First-principles data

- Nb_2/ML-MoSe$_{2}$ (ML = monolayer), lowest-energy structure found, unreacted with the surface: HSE06+D3(BJ)//r²SCAN+rVV10 (remark: the same calculation in r2SCAN+rVV10 missed its lab check; rests on an intact structure that is metastable against reacting with the surface) −E$_{form}$ per atom of the adsorbed cluster, relative to isolated adatoms (positive = stable) 0.60 eV, dissociation energy for loss of one atom as an isolated adatom 1.20 eV, average energy per atom needed to remove all atoms of the cluster from the surface to vacuum as free atoms 3.04 eV
- ruthenium [P6$_{3}$/mmc], ordered Y-for-Ru substitution (1 per 16 Ru sites), neutral Ru$_{15}$Y supercell, space group P$\bar{6}$m2, uniaxial tension along [0001], all other stress components relaxed: r2SCAN (remark: not checked against measurements; run without spin, though a magnetic state lies lower at the highest stress; earlier instabilities weren't tested; the pure host has one before its peak) theoretical tensile strength, taken at the first true-stress peak 28.4 GPa, engineering strain at the peak of the tensile stress–strain curve 17.5 %, Δσ$_{ideal}$/σ$_{ideal}$(pure host) -37.6 %
- germanium, Co$_\text{i}$ defect, at the measured lattice, charge +1, spin 1, about Td symmetry, nucleus: Co with 10 Ge at 2.52 to 2.85 Å, part of the defect and with the most spin: DD-PBE0 on HSE06 geometries (remark: transition-metal guests' couplings missed their lab check; the orbital term is left out, and may be large) isotropic HFC a$_{iso}$ for cobalt-59 -99.7 MHz, anisotropic ⁵⁹Co hyperfine parameter b (A∥ = a + 2b) 0.00 MHz
- pristine ($\bar{1}$11) facet of m-HfO$_{2}$, Si atom (in C4H13N2Si; bonded to H and 2 N, and to O of the surface) of the adsorbed product of the step SiH(NMe2)3 → SiH(NMe2)2* + NMe2*, at a coverage of 0.76/nm²: HSE06 ΔSCF on r²SCAN+rVV10 geometries (remark: its lab check passed, but had no case like this; the product may have lower forms) E$_{B}$(Si 2p3/2) (adsorbate-free surface E$_{vac}$ = 0, calibrated to one experimental line) 107.61 eV
- diffusion of the pair of substitutional Mn and a vacancy on Al sites along the (211) twin boundary in θ-CuAl2: r2SCAN (remark: not checked against measurements; may depend on the cell's width; a lower path may exist) migration energy barrier in the [01$\bar{1}$] direction 0.84 eV, in-plane hopping barrier perpendicular to [01$\bar{1}$] 0.84 eV, migration barrier along the easiest direction, referenced to bulk 0.01 eV, migration barrier in the easiest direction minus the bulk's, plus the segregation energy -0.51 eV
- ordered AlSb$_{0.5}$As$_{0.5}$ [P$\bar{4}$m2], W$_\text{Al}$ defect, ordered alloy: r²SCAN+rVV10 with HSE06 band edges (remark: such peaks were too low in GaN) emission maximum assuming radiative hole capture by a center of charge 0 0.71 eV
- non-crystalline Ga-Zn oxide of metal composition Ga:Zn = 2:1, Ga atom (bonded to 4 O at 1.85 to 1.87 Å), undefected host, quenched structure no. 6: r²SCAN with semicore states (remark: such values missed their lab check; a learned potential made the glass) ⁷¹Ga quadrupolar coupling constant C_Q 7.2 MHz
- bixbyite yttrium oxide, Hf$_\text{Y}$–V$_\text{O}$, most favourable atomic arrangement for each defect charge: HSE06 (remark: not checked against measurements) minimum eigenvalue of the elastic dipole tensor P(q = +1), electron chemical potential at the VBM (positive for a defect that expands the host) -7.8 eV, intermediate principal value of the elastic dipole tensor (positive = expansive) for charge state +1, Fermi level at the VBM -5.9 eV, maximum principal elastic dipole, charge +1, E$_{F}$ − E$_{VBM}$ = 0 (positive for expansion) -3.8 eV
- (0001)-oriented crystalline SiO$_{2}$ (α-quartz) with 9.7 geminal surface hydroxyls per nm², Cl atom (bonded to Ga; one of 3 alike) of intact adsorbed GaCl3, at a coverage of 0.70/nm²: HSE06 ΔSCF on r²SCAN+rVV10 geometries (remark: its lab check passed, but had no case like this) E$_{B}$(Cl 2p3/2) (adsorbate-free surface E$_{vac}$ = 0, calibrated to one experimental line) 204.72 eV
- baddeleyite (zirconia), C$_\text{O}$–Ga$_\text{Zr}$, charge 0, spin 1/2, on the O site with 3 Zr at a mean 2.09 Å, about C1 symmetry, nucleus: Ga with 3 O at 1.86 to 1.99 Å and 1 C at 1.92 Å, part of the defect, 1.92 Å from the atom with the most spin: DD-PBE0 on HSE06 geometries (remark: this charge is never the stable one; the isotropic part lacks core polarization) Fermi contact term for ⁶⁹Ga -141 MHz, b(⁶⁹Ga) (axial hf term, A∥ = a + 2b) 6.04 MHz
- Ru_Mo–H_ad complex in free-standing monolayer 2H-MoS$_{2}$: rev-vdW-DF2 (remark: not checked against measurements) formation energy when neutral (from hcp Ru, H2 gas and bcc Mo) 3.23 eV
- reaction Ir(EtCp)(CO)2* + O* → Ir(CO)2* + cyclo[C(CH2CH3)(O)CHCHCHCH]* on Ir(111) precovered with 7.4 O per nm², slab cell with a surface area of 1.61 nm²: harmonic transition-state theory on optB88-vdW//rev-vdW-DF2 (remark: the same calculation in rev-vdW-DF2 missed its lab check on clean surfaces' barriers; the barrier may be too low, as DFT didn't follow the whole path; DFT didn't follow the whole path; may be too fast, as any rise to the separated fragments isn't counted) log10 of the forward rate constant in site⁻¹ s⁻¹ at 200 °C and unit coverages -3.2, log10 of the forward rate constant in site⁻¹ s⁻¹ at 300 °C and unit coverages -0.3, log10 of the forward rate constant in site⁻¹ s⁻¹ at 400 °C and unit coverages 1.7